Computed values

Ru (P63/mmc), atomic silicon adsorbed on the (0001) surface, unreconstructed, on the close-packed B step with triangular microfacet, vicinal (01-19), mean terrace 10.5 Å, A and B steps in alternation, one Si per 8.1 Å of step edge, step-adsorbed Si binding 1 Ru of the step foot, 2 Ru of the terrace and 2 Ru of the step edge
functional: GGA-PBEsol
vertical distance above the unrelaxed step edge: -0.30 Å
lateral position relative to the bulk-terminated step edge (lower-terrace side positive): 2.11 Å
shortest Si-Ru interatomic distance: 2.37 Å

bixbyite In2O3 (Ia-3), Mo on In's site next to a vacancy of In, on the In site with 6 O neighbours at a mean 2.19 Å and the In site with 6 O neighbours at a mean 2.19 Å, net spin 0 μB at charge +2 and 1 μB at charge +1, in a metastable form at charge +1
functional: HISS
remark: one charge is never the lowest (negative U); such values missed their lab check
vertical electron photoionization energy of the defect in charge state +1: 2.48 eV

Si, S_{Si}-Te_{Si} pair, total spin moment of 1 μB in the +1 charge state and 0 μB in the 0 charge state
functional: r²SCAN
remark: depends on the cell's size; such barriers missed their lab check, and real ones can be far lower
classical electron capture barrier at charge +1 from the configuration coordinate diagram: 0.11 eV
Eb (Marcus), electron capture, q = +1: 0.08 eV

hydroxylated wurtzite ZnO(0001), with 5.6 bridging OH per nm², surface Zn atom (bonded to 3 O, and to N of the adsorbate; 1.2 Å below the adsorbate-free surface's top heavy atom; one of 2 alike) beside the adsorbed product of the step O-H* + Hf(NMe2)4 → O-Hf(NMe2)3* + HNMe2, coverage 0.92 per nm²
functional: PBEsol ΔSCF on r2SCAN+rVV10 geometries
remark: its lab check passed, but had no case like this; the slab has an unscreened polarization field; the slab's own field lowers the top's lines by roughly 0.2 eV against the substrate's; its calibration, in a metal, may not carry over; the product may have lower forms
Zn 2p3/2 BE (vs. E_vac of the adsorbate-free surface, one-point calibration to experiment): 1024.12 eV